Simulation summary

Mg6NiPtPd4 (I4/mmm) by r2SCAN -> near-Fermi-level density of states (DOS, window half-width ≈ 0.4 eV) 0.295 states/eV per atom
Ta2NbRh9 (P-3m1) by r²SCAN+rVV10 -> near-Fermi-level density of states (DOS, window half-width ≈ 0.4 eV) 0.544 states/eV per atom